Calculated properties

## β-Si3N4 (P63/m), interstitial Mg, in the lowest form on its migration path
r²SCAN results
remark: not checked against measurements
relaxation volume in charge state +2 with the Fermi level at the valence band maximum: 2.4 Å3
relaxation volume in charge state +2 with the Fermi level at the conduction band minimum: 7.0 Å3

## monoclinic zirconium oxide, selenium-for-oxygen substitution, energetically preferred configuration in each charge state
r²SCAN results
remark: not checked against measurements
relaxation volume in charge state +2 with the Fermi level at the valence band maximum: 13.1 Å3
relaxation volume in charge state +2 with the Fermi level at the conduction band minimum: 13.3 Å3
sensitivity of the defect formation energy to biaxial tensile strain in the (001) plane, charge state +2, electron chemical potential at the VBM: -177 meV/%
dE_f/dε (uniaxial stress ∥ [100], tensile ε > 0, q = +2, EF = E_VBM): -88 meV/%

## wurtzite GaN (P63mc), interstitial Ti, in its lowest form at each charge
DD-r2SCAN results
remark: not checked against measurements
relaxation volume in charge state +2 with the Fermi level at the valence band maximum: 14.3 Å3
relaxation volume in charge state +2 with the Fermi level at the conduction band minimum: 26.3 Å3
sensitivity of the defect formation energy to biaxial tensile strain in the (001) plane, charge state +2, electron chemical potential at the VBM: -403 meV/%
dE_f/dε (uniaxial stress ∥ [100], tensile ε > 0, q = +2, EF = E_VBM): -136 meV/%

## rutile GeO2 (P42/mnm), F on O's site next to a vacancy of O, in the lowest form on its migration path
HSE06 results
remark: the pair may not be bound; a rival form or path lies close; not checked against measurements
relaxation volume in charge state +3 with the Fermi level at the valence band maximum: 6.7 Å3
relaxation volume in charge state +3 with the Fermi level at the conduction band minimum: 32.1 Å3

## HfO2 (Pca21), Zr on Hf's site, in its lowest form at each charge
HSE06 results
remark: not checked against measurements
relaxation volume of the defect with charge 0: 0.4 Å3
slope of the defect formation energy versus biaxial strain in the (001) plane (tensile positive) for charge state 0: -8 meV/%
strain derivative of the defect formation energy under uniaxial tension along [100], charge state 0: -3 meV/%

## hafnium zirconate (Pc), silicon-for-hafnium substitution, ordered alloy, ground-state structure in each charge state
DD-r2SCAN results
remark: not checked against measurements
relaxation volume of the defect with charge 0: 6.5 Å3
slope of the defect formation energy versus biaxial strain in the (001) plane (tensile positive) for charge state 0: -133 meV/%
strain derivative of the defect formation energy under uniaxial tension along [100], charge state 0: -65 meV/%

## fcc aluminium, hafnium on a lattice site
RPBE results
remark: the same calculation in PBEsol missed its lab check
relaxation volume ΔV_rel: 6.7 Å3
slope of the defect formation energy versus biaxial strain in the (111) plane (tensile positive): -34 meV/%
strain derivative of the defect formation energy under uniaxial tension along [100]: -9 meV/%

## wurtzite AlN (P63mc), B on Al's site next to Ge on Al's site, in its lowest form at each charge
DD-r2SCAN results
remark: not checked against measurements
relaxation volume in charge state +1 with the Fermi level at the valence band maximum: -9.6 Å3
relaxation volume in charge state +1 with the Fermi level at the conduction band minimum: -2.6 Å3
sensitivity of the defect formation energy to biaxial tensile strain in the (001) plane, charge state +1, electron chemical potential at the VBM: 311 meV/%
minimum ∂E_form/∂ε over orientations, uniaxial tension along [100] with lateral relaxation, charge state +1, Fermi level at Ev: 106 meV/%
max. dE_f/dε over orientations (uniaxial stress ∥ [100], tensile ε > 0, q = +1, EF = E_VBM): 119 meV/%

## zincite (zinc(II) oxide), interstitial cobalt atom, ground-state configuration along the migration path
HSE06 results
remark: a rival form or path lies close; a doubtful electronic state; not checked against measurements
relaxation volume in charge state +2 with the Fermi level at the valence band maximum: 13.2 Å3
relaxation volume in charge state +2 with the Fermi level at the conduction band minimum: 18.4 Å3

## 4H-carborundum, boron-for-carbon substitution, energetically preferred configuration in each charge state
r²SCAN results
remark: not checked against measurements
relaxation volume in charge state +1 with the Fermi level at the valence band maximum: 4.8 Å3
relaxation volume in charge state +1 with the Fermi level at the conduction band minimum: 5.1 Å3
sensitivity of the defect formation energy to biaxial tensile strain in the (001) plane, charge state +1, electron chemical potential at the VBM: -86 meV/%
dE_f/dε (uniaxial stress ∥ [100], tensile ε > 0, q = +1, EF = E_VBM): -34 meV/%

## wolfram (Im-3m), diffusion of interstitial chlorine, Cl in 5-fold W coordination at the rate-determining saddle point for three-dimensional diffusion
r²SCAN results
remark: rough, from a coarse k-mesh
relaxation volume ΔV_rel: 19.4 Å3

## indium gallium zinc oxide (P2/m), technetium-for-gallium substitution, chemically ordered cations, lowest-energy relaxed structure in each charge state
HSE06 results
remark: not checked against measurements
relaxation volume of the defect with charge 0: 7.0 Å3

## CaF2-type cobalt disilicide, aluminum-for-cobalt substitution
r²SCAN results
remark: not checked against measurements
relaxation volume ΔV_rel: 10.5 Å3
slope of the defect formation energy versus biaxial strain in the (001) plane (tensile positive): -103 meV/%
strain derivative of the defect formation energy under uniaxial tension along [100]: -32 meV/%

## titanium monoaluminide (P4/mmm), diffusion of interstitial nitrogen, highest-energy TS for 3D migration, N coordination: 2 Al + 2 Ti
r²SCAN results
remark: run without spin, though r2SCAN would give the crystal moments; rough, from a coarse k-mesh
relaxation volume ΔV_rel: 11.5 Å3

## quartz (silicon dioxide) (P3221), chromium-for-silicon substitution, energetically preferred configuration in each charge state
r²SCAN results
remark: not checked against measurements
relaxation volume of the defect with charge 0: 5.8 Å3

## NiSi2 (Fm-3m), vacancy of Si
RPBE results
remark: not checked against measurements
relaxation volume ΔV_rel: -8.2 Å3
slope of the defect formation energy versus biaxial strain in the (001) plane (tensile positive): 41 meV/%
strain derivative of the defect formation energy under uniaxial tension along [100]: 12 meV/%

## face-centered cubic metallic rhodium, niobium on a lattice site
r²SCAN results
remark: the same calculation in PBEsol missed its lab check
relaxation volume ΔV_rel: 3.5 Å3
slope of the defect formation energy versus biaxial strain in the (111) plane (tensile positive): -91 meV/%
strain derivative of the defect formation energy under uniaxial tension along [100]: -24 meV/%

## tantalum metal (Im-3m), tantalum vacancy, ground-state configuration along the migration path
r²SCAN results
remark: the same calculation in PBEsol missed its lab check
relaxation volume ΔV_rel: -8.1 Å3

## cubic yttrium(III) oxide (Ia-3), interstitial hydrogen atom neighboring interstitial oxygen, energetically preferred configuration in each charge state
HSE06 results
remark: not checked against measurements
relaxation volume in charge state -1 with the Fermi level at the valence band maximum: 9.6 Å3
relaxation volume in charge state -1 with the Fermi level at the conduction band minimum: 4.9 Å3
(dE_f/dε_∥)_min over orientations, (001) biaxial strain, tension positive, q = -1, EF = E_VBM: -147 meV/%
largest (most positive) strain derivative of the formation energy among defect orientations, (001) biaxial tension, charge state -1, Fermi level at the valence band maximum: -51 meV/%
minimum ∂E_form/∂ε over orientations, uniaxial tension along [110] with lateral relaxation, charge state -1, Fermi level at Ev: -109 meV/%
max. dE_f/dε over orientations (uniaxial stress ∥ [110], tensile ε > 0, q = -1, EF = E_VBM): -9 meV/%

## niobium metal (Im-3m), palladium on a lattice site
r²SCAN results
relaxation volume in a 216-site supercell: -4.2 Å3
shortest defect–Nb distance: 2.87 Å
Bader charge of the Pd defect atom: -1.38 e

## rock-salt TiN (Fm-3m), F on N's site next to a vacancy of N, in the lowest form on its migration path
r²SCAN results
remark: a rival form or path lies close; not checked against measurements
relaxation volume ΔV_rel: 3.7 Å3

## diamond cubic elemental silicon (Fd-3m), manganese on a lattice site, energetically preferred configuration in each charge state
DD-r2SCAN results
relaxation volume of the defect with charge 0: 4.3 Å3
lowest (most negative or least positive) strain derivative of the formation energy among defect orientations, (001) biaxial tension, q = 0: -77 meV/%
max. slope of formation energy vs. (001) biaxial tensile strain across orientational variants of the defect, charge 0: 53 meV/%
dE_f/dε for uniaxial stress ∥ [110] (ε > 0 in tension, q = 0, min. over orientations): -36 meV/%
strain derivative of the defect formation energy for uniaxial stress along [110] (tensile strain positive), charge state 0, maximum over defect orientations: 25 meV/%

## pentamolybdenum trisilicide (I4/mcm), molybdenum on the silicon site, site symmetry m.2m, multiplicity 8
r²SCAN results
relaxation volume in a 128-site supercell: 5.2 Å3
Q_Bader(Mo), antisite: 0.04 e

## nickel monoaluminide (Pm-3m), bound C–vacancy pair, with the vacancy on the Ni site,, carbon with 1 Ni and 4 Al in its coordination shell
r²SCAN results
remark: rough, from a coarse k-mesh
relaxation volume ΔV_rel: 2.3 Å3

## Al3Ir (P63/mmc), off-center substitutional Cl at the Al site, Al(4f) site
r²SCAN results
remark: the lattice has imaginary phonons in one or more functionals; a host atom left its site as it relaxed; may depend on the cell's size
relaxation volume in a 192-site supercell: 10.6 Å3
shortest defect–Al distance: 2.30 Å
Cl defect-atom offset from the site center, Δr: 1.34 Å
Bader charge of the Cl defect atom: -0.96 e

## fcc iridium (Fm-3m), palladium–vacancy pair, ground-state configuration along the migration path
PBEsol results
remark: this method missed its lab check
relaxation volume ΔV_rel: -4.8 Å3

## face-centered cubic elemental silver, nickel–vacancy pair, ground-state configuration along the migration path
PBEsol results
remark: a rival form or path lies close; this method missed its lab check
relaxation volume ΔV_rel: -11.6 Å3

## nickel monosilicide (Pnma), bound F–vacancy pair, with the vacancy on the Ni site,, nearest neighbors of F: 2 Si
r²SCAN results
remark: rough, from a coarse k-mesh
relaxation volume ΔV_rel: 4.5 Å3

## face-centered cubic cobalt metal, scandium on a lattice site
PBEsol results
remark: the same calculation in RPBE missed its lab check
relaxation volume ΔV_rel: 6.9 Å3
slope of the defect formation energy versus biaxial strain in the (111) plane (tensile positive): -150 meV/%
strain derivative of the defect formation energy under uniaxial tension along [100]: -28 meV/%

## dicopper oxide (Pn-3m), nitrogen-for-oxygen substitution, energetically preferred configuration in each charge state
HSE06 results
remark: not checked against measurements
relaxation volume in charge state +1 with the Fermi level at the valence band maximum: -1.6 Å3
relaxation volume in charge state +1 with the Fermi level at the conduction band minimum: 2.3 Å3

## calcium difluoride (Fm-3m), interstitial hydrogen atom, energetically preferred configuration in each charge state
r²SCAN results
remark: not checked against measurements
relaxation volume in charge state +1 with the Fermi level at the valence band maximum: 6.4 Å3
relaxation volume in charge state +1 with the Fermi level at the conduction band minimum: 17.2 Å3
(dE_f/dε_∥)_min over orientations, (001) biaxial strain, tension positive, q = +1, EF = E_VBM: -90 meV/%
largest (most positive) strain derivative of the formation energy among defect orientations, (001) biaxial tension, charge state +1, Fermi level at the valence band maximum: -32 meV/%
minimum ∂E_form/∂ε over orientations, uniaxial tension along [110] with lateral relaxation, charge state +1, Fermi level at Ev: -65 meV/%
max. dE_f/dε over orientations (uniaxial stress ∥ [110], tensile ε > 0, q = +1, EF = E_VBM): 17 meV/%

## gold (Fm-3m), titanium on a lattice site
r²SCAN results
remark: it's magnetic in only some functionals
relaxation volume in a 216-site supercell: -1.4 Å3
shortest defect–Au distance: 2.87 Å
Bader charge of the Ti defect atom: 1.59 e
local magnetic moment of the Ti defect atom, positive when parallel to the cell's total moment: 0.83 μB